Relaxed structures from a DFT study of interstitial Cl at the ⟨100⟩ edge dislocation in Mo (Im-3m)

They can include metastable forms and reference structures, such as a clean host or a free molecule. Learned potentials proposed many of the starting structures, and made any amorphous part.

The defect in the dipole's cell (ClMo588), relaxed in PBEsol with the first 378 atoms held:
589
Lattice="33.1361 0 0 0.0801 30.9729 2.2131 0 0 8.8525" pbc="T T T"
Mo 2.434 0.115 2.214
Mo 5.752 0.269 2.214
Mo 12.323 0.321 2.215
Mo 9.05 0.395 2.215
Mo 30.522 2.029 2.214
Mo 0.67 2.172 2.214
Mo 3.99 2.324 2.214
Mo 14.122 2.3 2.215
Mo 7.349 2.524 2.214
Mo 10.694 2.629 2.215
Mo 22.416 4.029 2.215
Mo 25.617 4.036 2.215
Mo 19.206 4.133 2.215
Mo 28.83 4.128 2.214
Mo 15.973 4.303 2.215
Mo 32.056 4.253 2.214
Mo 2.166 4.386 2.214
Mo 5.458 4.538 2.214
Mo 12.685 4.525 2.216
Mo 8.857 4.796 2.215
Mo 24.039 6.228 2.215
Mo 20.884 6.273 2.215
Mo 27.196 6.273 2.215
Mo 17.724 6.394 2.215
Mo 30.359 6.372 2.214
Mo 0.39 6.494 2.215
Mo 3.573 6.622 2.215
Mo 11.289 6.626 2.218
Mo 14.548 6.554 2.215
Mo 6.757 6.777 2.215
Mo 19.416 8.543 2.215
Mo 22.511 8.459 2.215
Mo 25.614 8.457 2.215
Mo 28.721 8.528 2.214
Mo 31.82 8.642 2.214
Mo 16.344 8.687 2.215
Mo 1.76 8.773 2.214
Mo 13.34 8.846 2.216
Mo 4.787 8.926 2.214
Mo 7.712 9.121 2.216
Mo 10.466 9.086 2.216
Mo 21.018 10.728 2.215
Mo 24.078 10.677 2.214
Mo 27.144 10.715 2.214
Mo 30.202 10.817 2.214
Mo 17.98 10.856 2.215
Mo 0.104 10.951 2.214
Mo 14.979 11.032 2.215
Mo 3.113 11.105 2.214
Mo 12.019 11.245 2.215
Mo 6.087 11.284 2.215
Mo 9.059 11.44 2.216
Mo 25.606 12.921 2.214
Mo 19.54 13.039 2.215
Mo 28.644 13.005 2.214
Mo 31.664 13.139 2.214
Mo 16.539 13.212 2.215
Mo 1.531 13.295 2.214
Mo 13.554 13.409 2.215
Mo 4.524 13.46 2.214
Mo 7.526 13.598 2.215
Mo 10.556 13.59 2.215
Mo 30.127 15.33 2.214
Mo 33.128 15.487 2.214
Mo 2.993 15.645 2.214
Mo 15.066 15.583 2.214
Mo 6.005 15.781 2.215
Mo 9.036 15.83 2.215
Mo 12.066 15.757 2.214
Mo 1.456 17.835 2.215
Mo 4.477 17.969 2.215
Mo 10.555 18.044 2.214
Mo 7.514 18.054 2.215
Mo 33.016 20.023 2.215
Mo 2.918 20.157 2.215
Mo 12.102 20.246 2.214
Mo 5.977 20.26 2.215
Mo 9.043 20.297 2.214
Mo 1.3 22.333 2.214
Mo 4.4 22.446 2.214
Mo 7.506 22.517 2.214
Mo 10.61 22.515 2.213
Mo 2.761 24.602 2.214
Mo 5.925 24.702 2.214
Mo 9.081 24.747 2.214
Mo 1.064 26.721 2.214
Mo 4.29 26.847 2.214
Mo 7.504 26.938 2.214
Mo 10.705 26.945 2.214
Mo 32.45 28.802 2.214
Mo 2.599 28.945 2.214
Mo 5.874 29.08 2.214
Mo 12.366 29.101 2.214
Mo 9.124 29.161 2.214
Mo 0.778 0.038 4.427
Mo 4.091 0.192 4.427
Mo 13.983 0.196 4.428
Mo 7.407 0.346 4.428
Mo 10.68 0.395 4.428
Mo 28.881 1.958 4.428
Mo 32.161 2.1 4.427
Mo 2.322 2.247 4.427
Mo 15.801 2.174 4.428
Mo 5.661 2.414 4.427
Mo 12.339 2.514 4.428
Mo 9 2.595 4.428
Mo 24.013 4.018 4.428
Mo 20.811 4.069 4.428
Mo 27.222 4.077 4.428
Mo 17.583 4.215 4.428
Mo 30.44 4.188 4.428
Mo 0.538 4.319 4.428
Mo 14.342 4.405 4.428
Mo 3.791 4.456 4.427
Mo 7.144 4.661 4.428
Mo 10.455 4.899 4.429
Mo 22.459 6.238 4.428
Mo 25.615 6.241 4.428
Mo 19.301 6.326 4.428
Mo 28.774 6.317 4.427
Mo 31.938 6.432 4.428
Mo 16.128 6.475 4.428
Mo 1.97 6.557 4.427
Mo 12.932 6.615 4.43
Mo 5.148 6.69 4.428
Mo 8.415 6.878 4.427
Mo 24.06 8.447 4.428
Mo 20.96 8.493 4.428
Mo 27.167 8.486 4.428
Mo 17.872 8.609 4.428
Mo 30.271 8.582 4.427
Mo 0.225 8.705 4.427
Mo 3.281 8.844 4.428
Mo 14.824 8.769 4.429
Mo 11.86 8.926 4.429
Mo 6.259 9.002 4.428
Mo 9.098 9.301 4.43
Mo 22.546 10.692 4.428
Mo 25.611 10.685 4.427
Mo 19.496 10.786 4.428
Mo 28.675 10.76 4.427
Mo 16.474 10.94 4.428
Mo 31.725 10.88 4.427
Mo 1.613 11.026 4.427
Mo 13.495 11.123 4.428
Mo 4.602 11.191 4.428
Mo 7.555 11.398 4.428
Mo 10.557 11.389 4.429
Mo 24.086 12.912 4.427
Mo 21.05 12.973 4.428
Mo 27.127 12.953 4.427
Mo 18.036 13.118 4.428
Mo 30.156 13.068 4.427
Mo 0.031 13.216 4.427
Mo 15.046 13.31 4.428
Mo 3.028 13.378 4.427
Mo 6.022 13.54 4.428
Mo 12.062 13.508 4.428
Mo 9.043 13.622 4.428
Mo 31.628 15.407 4.428
Mo 1.492 15.567 4.427
Mo 4.498 15.715 4.428
Mo 13.567 15.676 4.427
Mo 7.518 15.821 4.428
Mo 10.553 15.811 4.428
Mo 33.089 17.759 4.428
Mo 2.965 17.906 4.428
Mo 5.994 18.022 4.428
Mo 12.071 18.002 4.427
Mo 9.035 18.062 4.428
Mo 1.396 20.094 4.428
Mo 4.446 20.214 4.428
Mo 7.51 20.289 4.427
Mo 10.575 20.283 4.427
Mo 2.85 22.392 4.428
Mo 5.954 22.488 4.427
Mo 9.06 22.527 4.427
Mo 1.182 24.542 4.427
Mo 4.346 24.657 4.427
Mo 7.506 24.734 4.427
Mo 10.661 24.736 4.427
Mo 2.68 26.786 4.427
Mo 5.898 26.898 4.427
Mo 9.107 26.956 4.427
Mo 0.96 28.874 4.427
Mo 4.24 29.016 4.427
Mo 7.503 29.132 4.427
Mo 10.745 29.151 4.428
Mo 32.342 30.936 4.427
Mo 2.434 0.115 6.641
Mo 5.753 0.269 6.64
Mo 12.323 0.321 6.641
Mo 9.05 0.395 6.641
Mo 30.522 2.029 6.641
Mo 0.67 2.172 6.641
Mo 3.99 2.324 6.64
Mo 14.122 2.3 6.641
Mo 7.349 2.524 6.641
Mo 10.694 2.629 6.641
Mo 22.416 4.029 6.641
Mo 25.617 4.036 6.641
Mo 19.206 4.133 6.641
Mo 28.83 4.128 6.641
Mo 15.973 4.303 6.641
Mo 32.056 4.253 6.641
Mo 2.166 4.386 6.641
Mo 5.458 4.538 6.64
Mo 12.685 4.525 6.642
Mo 8.857 4.797 6.641
Mo 24.039 6.228 6.641
Mo 20.884 6.273 6.641
Mo 27.196 6.273 6.641
Mo 17.724 6.394 6.641
Mo 30.359 6.372 6.64
Mo 0.39 6.494 6.641
Mo 3.573 6.622 6.641
Mo 11.289 6.626 6.643
Mo 14.548 6.554 6.642
Mo 6.757 6.777 6.641
Mo 19.416 8.543 6.641
Mo 22.511 8.459 6.641
Mo 25.614 8.457 6.641
Mo 28.721 8.528 6.641
Mo 31.82 8.642 6.64
Mo 16.344 8.687 6.642
Mo 1.76 8.773 6.64
Mo 13.34 8.846 6.643
Mo 4.787 8.926 6.641
Mo 7.712 9.121 6.642
Mo 10.466 9.086 6.643
Mo 21.018 10.728 6.641
Mo 24.078 10.677 6.641
Mo 27.144 10.715 6.64
Mo 30.202 10.817 6.64
Mo 17.98 10.856 6.641
Mo 0.104 10.951 6.64
Mo 14.979 11.032 6.641
Mo 3.113 11.105 6.64
Mo 12.019 11.245 6.641
Mo 6.087 11.284 6.641
Mo 9.059 11.44 6.642
Mo 25.606 12.921 6.64
Mo 19.54 13.039 6.641
Mo 28.644 13.005 6.64
Mo 31.664 13.139 6.64
Mo 16.539 13.212 6.641
Mo 1.531 13.295 6.64
Mo 13.554 13.409 6.641
Mo 4.524 13.46 6.64
Mo 7.526 13.598 6.641
Mo 10.556 13.59 6.641
Mo 30.127 15.33 6.64
Mo 33.128 15.487 6.64
Mo 2.993 15.645 6.641
Mo 15.066 15.583 6.64
Mo 6.005 15.781 6.641
Mo 9.036 15.83 6.641
Mo 12.066 15.757 6.641
Mo 1.456 17.835 6.641
Mo 4.477 17.969 6.641
Mo 10.555 18.044 6.64
Mo 7.514 18.054 6.641
Mo 33.016 20.023 6.641
Mo 2.918 20.157 6.641
Mo 12.102 20.246 6.64
Mo 5.977 20.26 6.641
Mo 9.043 20.297 6.64
Mo 1.3 22.333 6.641
Mo 4.4 22.446 6.641
Mo 7.506 22.517 6.64
Mo 10.61 22.515 6.64
Mo 2.761 24.602 6.641
Mo 5.925 24.702 6.64
Mo 9.081 24.747 6.64
Mo 1.064 26.721 6.64
Mo 4.29 26.847 6.64
Mo 7.504 26.938 6.64
Mo 10.705 26.945 6.64
Mo 32.45 28.802 6.641
Mo 2.599 28.945 6.64
Mo 5.874 29.08 6.64
Mo 12.366 29.101 6.641
Mo 9.124 29.161 6.64
Mo 0.778 0.038 8.854
Mo 4.091 0.192 8.854
Mo 13.983 0.196 8.854
Mo 7.407 0.346 8.854
Mo 10.68 0.395 8.855
Mo 28.881 1.958 8.855
Mo 32.161 2.1 8.854
Mo 2.322 2.247 8.854
Mo 15.801 2.174 8.855
Mo 5.661 2.414 8.854
Mo 12.339 2.514 8.855
Mo 9 2.595 8.855
Mo 24.013 4.018 8.855
Mo 20.811 4.069 8.854
Mo 27.222 4.077 8.854
Mo 17.583 4.215 8.854
Mo 30.44 4.188 8.854
Mo 0.538 4.319 8.854
Mo 14.341 4.405 8.855
Mo 3.791 4.456 8.854
Mo 7.144 4.661 8.855
Mo 10.456 4.897 8.856
Mo 22.459 6.238 8.855
Mo 25.615 6.241 8.855
Mo 19.301 6.326 8.855
Mo 28.774 6.317 8.854
Mo 31.938 6.432 8.855
Mo 16.128 6.475 8.855
Mo 1.97 6.557 8.854
Mo 12.932 6.615 8.857
Mo 5.148 6.69 8.855
Mo 8.415 6.878 8.854
Mo 24.06 8.447 8.855
Mo 20.96 8.493 8.855
Mo 27.167 8.486 8.854
Mo 17.872 8.609 8.855
Mo 30.271 8.582 8.854
Mo 0.225 8.705 8.854
Mo 3.281 8.844 8.854
Mo 14.824 8.769 8.856
Mo 11.86 8.926 8.856
Mo 6.259 9.002 8.855
Mo 9.098 9.301 8.856
Mo 22.546 10.692 8.854
Mo 25.611 10.685 8.854
Mo 19.496 10.786 8.855
Mo 28.675 10.76 8.854
Mo 16.474 10.94 8.855
Mo 31.725 10.88 8.854
Mo 1.613 11.026 8.854
Mo 13.495 11.123 8.855
Mo 4.602 11.192 8.854
Mo 7.555 11.398 8.854
Mo 10.557 11.389 8.855
Mo 24.086 12.912 8.854
Mo 21.05 12.973 8.854
Mo 27.127 12.953 8.854
Mo 18.036 13.118 8.855
Mo 30.156 13.068 8.854
Mo 0.031 13.216 8.854
Mo 15.046 13.31 8.855
Mo 3.028 13.378 8.854
Mo 6.022 13.54 8.855
Mo 12.062 13.508 8.855
Mo 9.043 13.622 8.855
Mo 31.628 15.407 8.854
Mo 1.492 15.567 8.854
Mo 4.498 15.715 8.855
Mo 13.567 15.676 8.854
Mo 7.518 15.821 8.855
Mo 10.553 15.811 8.854
Mo 33.089 17.759 8.855
Mo 2.965 17.906 8.854
Mo 5.994 18.022 8.855
Mo 12.071 18.002 8.854
Mo 9.035 18.062 8.854
Mo 1.396 20.094 8.855
Mo 4.446 20.214 8.854
Mo 7.51 20.289 8.854
Mo 10.575 20.283 8.854
Mo 2.85 22.392 8.854
Mo 5.954 22.488 8.854
Mo 9.06 22.527 8.854
Mo 1.182 24.542 8.854
Mo 4.346 24.657 8.854
Mo 7.506 24.734 8.854
Mo 10.661 24.736 8.853
Mo 2.68 26.786 8.854
Mo 5.898 26.898 8.854
Mo 9.107 26.956 8.854
Mo 0.96 28.874 8.854
Mo 4.24 29.016 8.854
Mo 7.503 29.132 8.854
Mo 10.745 29.151 8.854
Mo 32.342 30.936 8.854
Mo 21.842 24.266 1.997
Mo 15.682 0.06 2.216
Mo 23.998 1.824 2.217
Mo 20.751 1.883 2.216
Mo 27.249 1.901 2.216
Mo 17.471 2.063 2.214
Mo 22.567 12.926 2.214
Mo 24.089 15.143 2.211
Mo 21.057 15.207 2.211
Mo 27.116 15.199 2.211
Mo 18.052 15.379 2.212
Mo 22.566 17.37 2.204
Mo 25.594 17.386 2.213
Mo 19.557 17.536 2.21
Mo 28.593 17.519 2.214
Mo 31.587 17.679 2.215
Mo 16.572 17.751 2.212
Mo 13.576 17.933 2.214
Mo 24.058 19.544 2.197
Mo 21.077 19.675 2.21
Mo 27.027 19.704 2.213
Mo 18.116 19.92 2.209
Mo 30.005 19.868 2.214
Mo 15.128 20.113 2.212
Mo 22.628 21.818 2.204
Mo 25.402 21.874 2.201
Mo 28.338 22.049 2.218
Mo 19.743 22.09 2.206
Mo 31.364 22.198 2.215
Mo 16.756 22.281 2.213
Mo 13.697 22.432 2.213
Mo 26.435 24.206 2.246
Mo 29.576 24.349 2.215
Mo 18.565 24.403 2.219
Mo 32.739 24.478 2.215
Mo 15.397 24.58 2.21
Mo 12.236 24.705 2.214
Mo 24.309 26.215 2.24
Mo 20.459 26.422 2.194
Mo 27.706 26.454 2.223
Mo 30.97 26.589 2.216
Mo 17.159 26.662 2.212
Mo 13.918 26.844 2.213
Mo 22.412 28.4 2.212
Mo 25.79 28.479 2.226
Mo 19.018 28.663 2.216
Mo 29.153 28.663 2.218
Mo 15.66 28.909 2.215
Mo 24.076 30.604 2.225
Mo 20.787 30.674 2.221
Mo 27.379 30.718 2.218
Mo 17.447 30.907 2.215
Mo 30.693 30.864 2.216
Mo 22.595 26.265 4.278
Mo 22.375 1.831 4.428
Mo 25.619 1.85 4.43
Mo 19.114 1.963 4.428
Mo 22.571 15.157 4.425
Mo 25.606 15.153 4.424
Mo 19.55 15.28 4.424
Mo 28.622 15.263 4.427
Mo 16.557 15.48 4.427
Mo 24.082 17.349 4.422
Mo 21.054 17.433 4.421
Mo 27.099 17.44 4.426
Mo 18.063 17.646 4.424
Mo 30.092 17.598 4.429
Mo 15.077 17.851 4.426
Mo 22.561 19.535 4.402
Mo 25.552 19.6 4.429
Mo 19.604 19.807 4.417
Mo 28.512 19.785 4.428
Mo 31.506 19.947 4.429
Mo 16.631 20.022 4.424
Mo 13.617 20.188 4.427
Mo 24.017 21.67 4.415
Mo 21.193 21.941 4.366
Mo 26.862 21.975 4.433
Mo 29.841 22.129 4.431
Mo 18.266 22.187 4.422
Mo 32.897 22.266 4.429
Mo 15.234 22.364 4.425
Mo 12.155 22.483 4.426
Mo 24.851 24.117 4.404
Mo 20.11 24.347 4.399
Mo 28.008 24.286 4.43
Mo 31.163 24.414 4.431
Mo 16.975 24.495 4.425
Mo 13.814 24.651 4.426
Mo 26.037 26.351 4.437
Mo 29.349 26.525 4.43
Mo 18.801 26.556 4.429
Mo 32.591 26.655 4.428
Mo 15.542 26.76 4.427
Mo 12.311 26.908 4.427
Mo 24.126 28.409 4.434
Mo 20.754 28.481 4.438
Mo 27.484 28.58 4.435
Mo 30.811 28.732 4.428
Mo 17.338 28.79 4.429
Mo 14.009 29.013 4.428
Mo 22.438 30.594 4.431
Mo 25.726 30.645 4.437
Mo 19.133 30.775 4.436
Mo 29.038 30.79 4.43
Cl 22.488 24.058 5.277
Mo 15.682 0.061 6.64
Mo 23.998 1.823 6.641
Mo 20.751 1.88 6.64
Mo 27.249 1.903 6.643
Mo 17.47 2.063 6.642
Mo 22.567 12.926 6.64
Mo 24.089 15.14 6.639
Mo 21.057 15.204 6.639
Mo 27.115 15.2 6.641
Mo 18.052 15.378 6.639
Mo 22.567 17.37 6.638
Mo 25.595 17.382 6.636
Mo 19.553 17.527 6.633
Mo 28.593 17.52 6.642
Mo 31.587 17.679 6.641
Mo 16.573 17.752 6.638
Mo 13.576 17.933 6.639
Mo 24.061 19.54 6.64
Mo 21.066 19.645 6.628
Mo 27.021 19.713 6.642
Mo 18.124 19.93 6.636
Mo 30.003 19.87 6.642
Mo 15.13 20.114 6.637
Mo 22.559 21.689 6.604
Mo 25.374 21.9 6.649
Mo 19.749 22.1 6.63
Mo 28.327 22.052 6.645
Mo 31.36 22.198 6.643
Mo 16.753 22.277 6.634
Mo 13.696 22.433 6.639
Mo 26.4 24.214 6.645
Mo 18.546 24.403 6.632
Mo 29.567 24.353 6.646
Mo 32.735 24.478 6.641
Mo 15.39 24.581 6.639
Mo 12.236 24.705 6.639
Mo 27.703 26.448 6.646
Mo 30.968 26.589 6.643
Mo 17.162 26.661 6.637
Mo 13.919 26.844 6.64
Mo 22.425 28.35 6.643
Mo 25.782 28.464 6.649
Mo 19.055 28.627 6.642
Mo 29.15 28.66 6.642
Mo 15.665 28.909 6.639
Mo 24.073 30.598 6.64
Mo 20.791 30.666 6.636
Mo 27.38 30.717 6.644
Mo 17.45 30.906 6.64
Mo 30.694 30.864 6.641
Mo 24.35 26.239 6.686
Mo 20.518 26.356 6.681
Mo 22.483 24.124 7.67
Mo 21.057 17.441 8.849
Mo 24.081 17.355 8.849
Mo 18.063 17.643 8.849
Mo 22.56 19.576 8.848
Mo 16.625 20.023 8.849
Mo 23.956 21.788 8.824
Mo 18.255 22.185 8.849
Mo 15.229 22.362 8.85
Mo 16.96 24.493 8.844
Mo 19.132 30.777 8.848
Mo 22.374 1.831 8.854
Mo 25.618 1.849 8.855
Mo 19.113 1.961 8.853
Mo 22.572 15.158 8.851
Mo 25.605 15.157 8.853
Mo 19.552 15.282 8.853
Mo 28.623 15.261 8.853
Mo 16.557 15.479 8.853
Mo 27.095 17.449 8.852
Mo 30.089 17.599 8.854
Mo 15.078 17.851 8.852
Mo 25.547 19.61 8.851
Mo 19.592 19.785 8.854
Mo 28.513 19.788 8.854
Mo 31.507 19.947 8.855
Mo 13.615 20.187 8.853
Mo 21.171 21.914 8.864
Mo 26.843 21.986 8.858
Mo 29.838 22.127 8.854
Mo 32.897 22.266 8.854
Mo 12.155 22.484 8.853
Mo 20.121 24.318 8.865
Mo 28.009 24.287 8.855
Mo 31.164 24.415 8.855
Mo 13.809 24.652 8.853
Mo 22.57 26.268 8.929
Mo 26.057 26.368 8.88
Mo 29.349 26.527 8.857
Mo 18.788 26.556 8.854
Mo 32.589 26.654 8.854
Mo 15.539 26.764 8.852
Mo 12.31 26.908 8.853
Mo 24.147 28.439 8.869
Mo 20.733 28.516 8.851
Mo 27.493 28.584 8.859
Mo 30.811 28.733 8.855
Mo 17.329 28.793 8.851
Mo 14.007 29.014 8.853
Mo 22.438 30.599 8.851
Mo 25.724 30.642 8.855
Mo 29.039 30.792 8.855
Mo 24.805 24.163 8.951
